Crystal; Space group; Case; Functional; Remark; Result
cubic Al2Pt; Fm-3m, cubic; fluorite-type structure, in tension along [221], other stresses relaxed; r2SCAN; past the first instability in r2SCAN; "elastic strain energy per atom under a tensile strain of 12.5% 94.7 meV/atom; elastic strain energy per atom under a tensile strain of 15% 129.2 meV/atom; elastic strain energy per atom under a tensile strain of 17.5% 166.8 meV/atom; elastic strain energy per atom under a tensile strain of 18.8% 186.0 meV/atom; elastic strain energy per atom under a tensile strain of 20% 205.2 meV/atom; elastic strain energy per atom under a tensile strain of 22.5% 244.9 meV/atom"
amorphous In-Ga-Zn oxide (In:Ga:Zn = 2:1:3); -; "O atom (bonded to 2 In and 2 Zn; 2.33 Å from the defect) at an O vacancy holding one H (charge -1; as H on metal; the missing O was bonded to 2 In and 2 Zn; nearest metals Zn at 1.7 Å, In at 1.8 Å, Zn at 2.0 Å, In at 2.4 Å and In at 3.5 Å)"; LAK on r2SCAN geometries; "such values missed their lab check; a learned potential made the glass; it may ionize in a larger cell; metals trap two of the electrons, and in HSE06 such forms are almost never as stable as charge +1"; ¹⁷O quadrupole coupling constant (C_Q) 2.29 MHz
monoclinic HfO2; -; pair made of Ba on the Hf site and N on the O site, in its lowest form at each charge; HSE06; not checked against measurements; "hydrostatic strain-induced shift in formation energy for charge state q = +3 at ΔV/V = -1.5%, with E_F at the valence band maximum 316 meV; hydrostatic strain-induced shift in formation energy for charge state q = +3 at ΔV/V = +1.5%, with E_F at the valence band maximum -366 meV; ΔE_form (-2% biaxial strain, (001) plane, q = +3, E_F at VBM) 447 meV; ΔE_form (+2% biaxial strain, (001) plane, q = +3, E_F at VBM) -710 meV; ΔE_f (q = +3, E_F = E_VBM) at -1% strain under uniaxial stress along [100] 17 meV; ΔE_f (q = +3, E_F = E_VBM) at +1% strain under uniaxial stress along [100] -53 meV"
a single Co adatom on bare wurtzite ZnO(10-10); -; -; r2SCAN+rVV10; "this method missed its lab check on barriers; functionals disagree on its spin"; "adatom migration barrier for hopping in the most favourable direction 0.310 eV; adatom migration barrier for hopping in the second most favourable direction 1.216 eV"